Computed values

Crystal, Symmetry, Case, Theory, Density of states within about 0.2 eV of the Fermi level [states/eV per atom]
V₅Cr, No. 65, "(100) face, 6.2-Å-thick slab", r²SCAN+rVV10, 1.545